Calculated properties

Within GW (G0W0 from r2SCAN), ordered Mg<sub>0.5</sub>Hg<sub>0.5</sub>Te (P-4m2) is found to have a computed least direct gap of 1.69 eV, a quasiparticle weight at valence top of 0.76, a quasiparticle weight at conduction bottom of 0.78, a computed band gap with spin-orbit coupling of 1.46 eV and a computed least direct gap with spin-orbit coupling of 1.46 eV.
C5H8F4N2O (C2/c) was studied in r2SCAN+rVV10, where its electrons per atom (filled shells, C 2p) equals 2.8, its band centre from the valence band top (filled shells, C 2p) equals -5.03 eV, its electrons per atom (filled shells, H 1s) equals 0.7, its band centre from the valence band top (filled shells, H 1s) equals -5.28 eV, its electrons per atom (filled shells, O 2p) equals 4.4 and its band centre from the valence band top (filled shells, O 2p) equals -2.84 eV.
CaMnO3 (Cmcm) was studied in r2SCAN+U shifted to the HSE06 gap, where its refractive index at long wavelengths equals 2.60, its electronic permittivity equals 6.74, its refractive index at 589 nm equals 2.95, its birefringence at long wavelengths equals 0.088, its birefringence at 589 nm equals 0.204 and its onset of direct absorption at 1 per μm equals 2.47 eV.
Within DFT-r2SCAN, Ca5 S8 Y3 (R-3m) is found to have a states at the Fermi level of 0.31 per eV per atom.